Crystal & Symmetry & Theory & Result \\
\hline
AlV2O5 & C2/c & r2SCAN+U & maximum on-site magnetic moment 1.37 Bohr magnetons; volume magnetization μ0M 0.00 T; FM stabilisation energy against the most favourable competing order -7 meV per magnetic atom \\
Ni2NbSi & P63/mmc & r2SCAN & net spin moment 0.32 μB/atom \\